We ran HSE12+SOC on a (110)-oriented film of InZnSr$_4$ (about 8 Å thick) and found that its density of states within about 0.2 eV of the Fermi level is 0.674 states/eV per atom.
We ran r2SCAN+rVV10 on a (001) slab of CrTa$_2$ (I4/mmm) (14.5 Å film) and found that its density of states within about 0.2 eV of the Fermi level is 0.810 states/eV per atom.
When a (100) slab of ScSmSi (I4/mmm) (4.2 Å film) is calculated with DFT (r2SCAN), the density of states within about 0.2 eV of the Fermi level is 1.541 states/eV per atom, the spin polarisation near the Fermi level is 78.56 % and the largest spin moment on one atom is 5.717 μB.
We ran DFT (r2SCAN) on the (100) surface of Ti2Pt (I4/mmm) (7.8 Å film) and found that its density of states within about 0.2 eV of the Fermi level is 1.025 states/eV per atom.